r2SCAN gives PbSn5Se6 [C2/m] (+1.2% shear strain between [001] and [010]) (remark: without LO-TO splitting) a top zone-centre optical mode of 144 cm-1.
PBEsol gives VTa$_{2}$SiC$_{4}$ [P3m1, trigonal] (remark: without LO-TO splitting) a top zone-centre optical mode of 691 cm-1.